Computed values

r2SCAN gives cubic rhodium metal (Fm-3m, No. 225) (in shear on (110) along [001], other stresses relaxed) (remark: run without spin, though a magnetic state lies lower at the highest stress; past the first instability in r2SCAN) a lowest vibrational frequency of a small supercell strained 14% in shear (rigid translations removed, imaginary shown as negative) of -0.62 THz and a lowest vibrational frequency of a small supercell strained 24.5% in shear (rigid translations removed, imaginary shown as negative) of -4.59 THz.

HISS predicts that a substitutional tungsten impurity at the gallium site in β-gallium(III) oxide (C2/m, No. 12) (on the Ga site with 6 O neighbours at a mean 2.00 Å, net spin 0 μB at charge +3 and 1 μB at charge +2) has an offset ΔQ of the potential energy curve minima for charge states +3 and +2 of 2.37 amu^½ Å and a largest atomic displacement between the +3 and +2 charge states of 0.14 angstrom.

r2SCAN gives Os on Hf's site in monoclinic HfO2 (P21/c) (in its lowest form at each charge) (remark: the supercell may bias an open shell's anisotropy; not checked against measurements) a dE_f/dε for biaxial strain in the (001) plane, tension positive, q = 0 of 83 meV/% and a strain derivative of the defect formation energy under uniaxial tension along [100], charge state 0 of 2 meV/%.

rev-vdW-DF2//r2SCAN+rVV10 predicts that the reaction O(surface) + 2 HF(g) → 2 F(surface) + H2O(g) on initially bare MgO(100), after replacing 2.8 O per nm² by 2 F each (1.41 nm² cell) (remark: not checked against measurements; a rebuilt layer, which a real surface needn't reach) has a mean differential reaction energy over the range from zero to this coverage of -1.99 eV and a mean ΔE_rxn from 0.7 nm⁻² up to this coverage of -2.22 eV.

HSE06//r2SCAN+rVV10 gives the reaction HCl(g) → HCl(surface, split or whole) on GaN(0001) with 1.9 × 10¹⁴ HCl/cm² adsorbed on an initial termination of 75% Ga–OH and 25% Ga–H2O (1.05 nm² cell) (remark: not checked against measurements; a rebuilt layer, which a real surface needn't reach; the polar slab has an unscreened field; the starting surface has a lower form) a mean differential reaction energy over the range from zero to this coverage of -1.21 eV and a mean ΔE_rxn from 1.0 nm⁻² up to this coverage of -1.22 eV.

optB88-vdW//rev-vdW-DF2 predicts that AlH2(N(CH3)2) adsorbed on the Mo(110) surface (remark: the same calculation in rev-vdW-DF2 missed its lab check on binding energies) has a ΔG_ads (harmonic approximation, 200 °C, 10 Pa) of -1.70 eV, a ΔG_ads (harmonic approximation, 300 °C, 10 Pa) of -1.42 eV and a ΔG_ads (harmonic approximation, 400 °C, 10 Pa) of -1.14 eV.

r2SCAN+rVV10 gives a top Ca atom (originally bonded to 7 F) carrying 1 NH3 on CaF2 (111) (1.52 nm² cell) an atomic charge of Ca from Bader analysis of 1.69 e, a total ligand charge from Bader analysis of 0.04 e, a Δz(Ca), outward positive of 0.12 angstrom, a shortest calcium–surface bond length of 2.36 angstrom and a number of surface bonds retained by the Ca atom of 7.

HISS predicts that the O-site F dopant in amorphous InGaZnO (In/Ga/Zn = 3/1/2) (at an O site originally bonded to Zn at 1.98 Å, Ga at 2.01 Å, In at 2.08 Å, In at 2.18 Å, Fermi level at the conduction band minimum, against ½F2 and ½O2) (remark: a learned potential made the glass; not checked against measurements; one site in one model; may include the glass's own relaxation) has an energy required to form the defect in charge state +1 of -0.42 eV and an energy required to form the defect in charge state -1 of -0.14 eV.

LAK on r2SCAN geometries gives a Zn atom (bonded to 4 O; 2.51 Å from the defect) at interstitial H (charge -1; as a hydroxyl; nearest metals Zn at 2.4 Å, Zn at 2.5 Å, Zn at 2.6 Å, In at 2.8 Å and Zn at 3.1 Å) in amorphous multicomponent oxide with In, Ga and Zn cations in a mole ratio of 1:1:2 (remark: such values missed their lab check; a learned potential made the glass; it may ionize in a larger cell; metals trap two of the electrons, and in HSE06 such forms are almost never as stable as charge +1) a ⁶⁷Zn quadrupolar coupling constant C_Q of 31.0 MHz.

B3LYP-D4/C-PCM gives Si–N bond cleavage by aqueous OH⁻ in the silicon nitride cluster model SiH(OH)2-NHSiH3 (3 further explicit waters, etchant at 1 mol/L, associative path) (remark: this method missed its lab check; ωB97M-V's Si-N barriers are far below those from measured etch rates) a Gibbs free energy increase at 25 °C between the two points that define the ωB97M-V barrier of 66.3 kJ mol⁻¹.

PBEsol gives the band of the bend of NH bonded to two Si (mixed with the antisymmetric Si-N stretch of NH bonded to two Si; the higher in wavenumber of 2 such; one mode per cell) at the reacting site after the step N-H* + MoF6 → N-MoF5* + HF on β-Si3N4(0001) surface terminated with 6.0 NH2 and 6.0 NH per nm² (1.5 nm² cell) (remark: not checked against measurements; the product may have lower forms; rough, from few k-points) an I_IR per cell (in-plane, x + y) of 360 km/mol.

r2SCAN + transition-state theory with r2SCAN vibrations predicts that a native silicon interstitial in orthorhombic titanium disilicide (Cmcm, No. 63) (remark: this method missed its lab check on diffusion in compounds) has a log10 D_d ∥ c (defect diffusivity in cm²/s, T = 300 °C) of -10.4.

DD-RSH-CAM predicts that an interstitial arsenic atom in trigonal tellurium (remark: a lower state may be missing; this method missed its lab check) has a most positive stable charge state of 1 e and a lowest stable charge state of -1 e.

r2SCAN with semicore states predicts that a Ga atom (bonded to 4 O at 1.81 to 1.86 Å) (the 2nd highest in coupling of 3 such) in a-InGaZnO4 at a low density of 5.53 g/cm³ (defect-free, quenched sample 1) (remark: such values missed their lab check; a learned potential made the glass) has a ⁷¹Ga quadrupole coupling C_Q (eQV_zz/h) of 14.3 MHz.

r2SCAN+rVV10 predicts that InP (110) surface, bare before adsorption, with 2.7 × 10¹⁴ H atoms/cm² adsorbed (1.47 nm² cell) (remark: from a provisional projection) has a ⟨ICOHP⟩ of intact P–In back bonds, before modification, surface P sites taking up 1 added H of -4.80 eV and an average P-In back-bond ICOHP after surface modification (unbroken bonds, surface P with 1 added H) of -4.27 eV.

ωB97M-V/SMD//B3LYP-D4 gives Si–O bond cleavage in Si(OH)3-OSiH3 (a cluster model of SiO2) by H2O2 in aqueous solution with the reagent's O–O bond left intact (3 further explicit waters, etchant at 1 mol/L, an alternative to the lowest path found, associative path) (remark: this method missed its lab check) an overall free-energy barrier ΔG‡ (25 °C, largest climb from the reactants or any earlier minimum) of 96.0 kJ mol⁻¹.

RPBE predicts that the fluorite-type CoSi2(111)/S (8.2 nm⁻²)/CoSi2(111) junction with both leads Si-terminated (listed from the bottom up, close-packed rows parallel, the two leads aligned) (remark: the same calculation in r2SCAN missed its lab check; an idealized interface) has a lowest work of separation over all cuts of 0.42 J/m^2.

transition-state theory on RPBE//r2SCAN+rVV10 predicts that the etch step (*Ge)(*GeH)(*Si)Si(OH) + H2O(g) → (*GeH)(*Si)Si(OH)2 + *GeH (H2O breaking the Si-Ge back bond) on Si0.5Ge0.5(100)-(2×1), with one H on each dimer atom (at the Si that starts bonded to O at 1.66, Si at 2.36, Ge at 2.40 and Ge at 2.47 Å, whose 2.40 Å bond breaks, 1.22 nm² cell) (remark: r2SCAN+rVV10 missed its lab check on barriers; one random arrangement of the alloy) has a log10 of the elementary-step rate per free surface site in s⁻¹ from the gas at p = 1 Torr and T = 25 °C of -22.9, a log10 of the elementary-step rate per free surface site in s⁻¹ from the gas at p = 1 Torr and T = 250 °C of -12.4 and a log10 of the elementary-step rate per free surface site in s⁻¹ from the gas at p = 1 Torr and T = 600 °C of -6.7.

HSE06 on r2SCAN geometries predicts that an O vacancy (charge +1; the missing O was bonded to 1 Ga and 3 Zn; nearest metals Zn at 1.7 Å, Zn at 1.9 Å, Zn at 2.2 Å, Zn at 2.9 Å and Ga at 2.9 Å) in amorphous multicomponent oxide with In, Ga and Zn cations in a mole ratio of 1:3:6 (remark: not checked against measurements; a learned potential made the glass; this form is never the stable one in HSE06) has an rms EPR linewidth ΔB_rms (whole pattern, In, Ga and H hyperfine structure) of 3.2 mT, a second-moment width √M_2 of the full In, Ga and H ESR hyperfine envelope omitting the nucleus with the largest share of M_2 of 2.9 mT and a PR_spin (fraction of cell, ≈150 atoms) of 0.073.

CCSD(T)//PBE0-D3(BJ) gives the gas-phase reaction AlH2(nPr) → AlH2 + nPr (remark: not checked against measurements) a bond-breaking enthalpy at 298 K of 322.5 kJ mol⁻¹.

PBE0-D3(BJ) gives gaseous ZrH (remark: spin-orbit coupling is treated only roughly; a ground state's spin is unsure) a total dipole moment of 2.62 D, an E_HOMO of -4.63 eV, a calculated E_gap (HOMO-LUMO) of 3.06 eV, an E_ZPVE of 9.5 kJ mol⁻¹, an entropy at 298 K and standard pressure of 215 J/(mol K) and a harmonic IR peak position of the most intense band of 1589 cm⁻¹.

r2SCAN gives an extra In atom in amorphous Ta2O5 (charge +1, Fermi level at mid-gap, mean over cells' lowest sites) (remark: not checked against measurements; a learned potential made the glass) an E_sol vs. bulk In of -0.52 eV and a solution energy relative to an isolated In atom of -2.92 eV.

r2SCAN+rVV10 gives Li adatom on a free-standing 1H-MoS2 monolayer containing a single top-layer S vacancy (at the transition state for passing through) an atom height above the monolayer mid-plane of 0.01 angstrom, a net Bader charge of Li of 0.79 e, a Hirshfeld moment on Li of 0.08 μB, a net spin magnetization of 3 μB, a shortest Li–Mo distance d_min of 2.17 angstrom and a shortest Li–S distance d_min of 2.31 angstrom.

PBEsol gives the Al adatom on Al-terminated L10 TiAl(001) (ideal cut, lowest-energy termination) (remark: the same calculation in r2SCAN missed its lab check on pure metals' adatoms) a migration barrier of 0.86 eV and an activation energy for diffusion (formation + migration), stoichiometric crystal at 300 °C of 1.52 eV.

scalar-relativistic Hartree-Fock gives the niobium–lanthanum neutral-atom pair in isolation (lowest electronic state found, spin-unrestricted) (remark: unlike r2SCAN's) a N_α − N_β at R = 1.2 Å of 0.00, a N_α − N_β at R = 1.4 Å of 2, a N_α − N_β at R = 1.5 Å of 2, a N_α − N_β at R = 1.6 Å of 2, a N_α − N_β at R = 1.8 Å of 2 and a N_α − N_β at R = 2 Å of 2.

r2SCAN+rVV10 predicts that the reaction O-H* + SiH2(NHtBu)2 → O-SiH(NHtBu)2* + H2 (first ligand exchange) on α-cristobalite SiO2(101) with a single-silanol density of 4.9 nm⁻² (1.63 nm² cell) has a highest occupied orbital energy E_HOMO of the reacted slab (vacuum level at zero, any gaseous product desorbed) of -5.87 eV, a lowest unoccupied orbital energy of the slab on the vacuum scale after the step, once any gaseous product has left of -1.15 eV and a Δμ_⊥ per cell after the step vs. the surface before it (positive outward, any gas product removed) of 0.40 e Å.

scalar-relativistic ωB97M-V gives the tellurium–tantalum neutral-atom pair in isolation (lowest electronic state found, relative to the separate atoms) (remark: not checked against measurements; lacks spin-orbit coupling, which matters here) an interaction energy at a separation of 1.1 Å of 192.6 eV, an interaction energy at a separation of 1.2 Å of 127.7 eV, an interaction energy at a separation of 1.3 Å of 84.82 eV, an interaction energy at a separation of 1.4 Å of 56.92 eV, an interaction energy at a separation of 1.5 Å of 37.32 eV and an interaction energy at a separation of 1.6 Å of 23.99 eV.

r2SCAN+rVV10 predicts that SiMe3F adsorbed on Ru(0001), with a quarter layer of O in hcp hollows (2×2) (coverage 0.99 per nm², intact) has an adsorbate net charge from Bader analysis of 0.01 e and a ΔWF on adsorption of -1.04 eV.

LC-ωPBE predicts that a silicon dangling bond with three silicon back bonds near the interface of HfO2 on SiO2/Si(001) (0.6 Å into the Si from interface 4, the lower (001) face of Si against SiO2, total charge 0, reaction: Si• + HF → Si-F + H) (remark: one path at one site in one model; the released atom ends up bonded, not free; the reactants have a lower arrangement; not checked against measurements) has an E_IS relative to neutral DB + HF(g) of -0.09 eV.

B3LYP-D4/C-PCM predicts that the second intermediate in the aqueous cleavage of the Hf-O bond of Hf(OH)3-OTi(OH)3 (a cluster model of doped or mixed HfO2) by HF (3 further explicit waters, etchant at 1 mol/L, a path on which the metal first binds the new group; at this point: with the bond whole and a new group other than water on the metal) has a length of the Hf–O bond to the leaving group of 2.221 angstrom, an interatomic distance between Hf and F in the new bond of 1.993 angstrom and a ∠(new bond, bond to LG) of 166 degrees.

rev-vdW-DF2 gives SiMe2Cl2 adsorbed on bare cubic TaN(100), distorted (coverage 0.65 per nm², reacted: split into SiC2H6Cl (on Ta) and Cl (on Ta), 1 Si-Cl bond opened) (remark: the same calculation in r2SCAN+rVV10 missed its lab check; the thin slab distorts; the surface is metastable, as it has a lower form; other products may be lower) a ΔE_ads, reactive, from the gas phase (exothermic < 0) of -2.78 eV.

LC-ωPBE-D3(BJ)/SMD//B3LYP-D4 with no outer waters and a literature proton hydration energy gives the proton dissociation step [Cd(C3H4N2)(H2O)5]^2+ <=> [Cd(C3H4N2)(OH)(H2O)4]^+ + H^+ in water (ligand, in any protonation state: imidazole) (remark: the same calculation in ωB97M-V/SMD missed its lab check; the method's mean absolute error on like measurements is 4.1 log units) a pKa value at 25 °C of 12.7.